Calculated properties

crystal	case	functional	remark	¹⁷O quadrupole coupling C_Q (eQV_zz/h) [MHz]	quadrupole asymmetry parameter η
melt-quenched amorphous InGaZnO$_{4}$ (quench rate 3 K/ps)	O atom (bonded to 1 In, 1 Ga and 1 Zn at 1.88 to 2.11 Å), quenched structure 5, no defects	r2SCAN	such values missed their lab check; a learned potential made the glass	3.47	0.56